## MoHf₄Si₃ [I4/mcm], -0.8% (110) biaxial strain
DFT (r2SCAN) results
volume: 17.0 Å³/atom

## AgNiRhCo [Cmm2]
DFT (PBEsol) results
volume: 13.1 Å³/atom